First-principles data

SrAg (space group Pnma) by r2SCAN -> unscreened intraband plasma energy 3.47 eV, unscreened plasma energy (minimum over polarisation directions) 2.88 eV, first (lowest) plasmon energy 4.30 eV, spectral width of the transmission window above the plasmon 0.00 eV, −ε′/ε″ (633 nm) 0.95, opaque-surface solar absorptance α_sol 33 %
HfZr3Pd12 (space group P4/mmm) by r2SCAN -> average Hf Bader charge 1.85 e, average Zr Bader charge 1.81 e, average Pd Bader charge -0.61 e
Ta2Mn3O8 (space group I41/a) by r²SCAN+U -> average Mn Bader charge 1.55 e, average Ta Bader charge 3.02 e, average O Bader charge -1.34 e
Au2CaBaP2 (space group P-3m1) by r2SCAN -> ratio of bulk modulus to shear modulus 1.79, longitudinal speed of sound 4.03 km s⁻¹, shear-wave speed cs 2.28 km s⁻¹, average elastic wave velocity vm 2.54 km s⁻¹, characteristic Debye temperature Θ 265 K, minimum lattice thermal conductivity 0.59 W/m·K